First-principles data

formula; symmetry; case; theory; result
−1%-strained HO–Si(O)–S–Si–NH2 dimer surface; -; -; DFT (PBE); "strain and crowding energy 0.93 eV per dimer; ionisation energy 4.35 eV"
BaTh3Au2; P4/mmm; (001) surface; r2SCAN meta-GGA; surface energy 0.70 J/m2
Cl6 Er1 Lu1; Amm2; -; r2SCAN+rVV10; "density 5.00 g/cm³; energy above competing phases 8 meV/atom"
solid solution of 10 mol% GaP in GaAs, Be-doped at a level of 10^19.3 cm⁻³, grown under hydrogen (10^−1 bar, 1000 °C, anion share 0.5) and thermally annealed at 475 °C; -; -; r2SCAN; supersaturation -0.827 eV
Cr1 Ge1 In2 O8; Amm2; -; r2SCAN meta-GGA; volume 13.3 Å³/atom
CaZnOSe; P63mc; -; r2SCAN meta-GGA; computed least direct gap 2.73 eV
Al4 Sr1 Tb1; R-3m; -; r2SCAN meta-GGA; formation energy -0.42 eV/atom
Na8 O10 P2; C2; -; DFT (PBEsol); net magnetic moment 0.00 μB/atom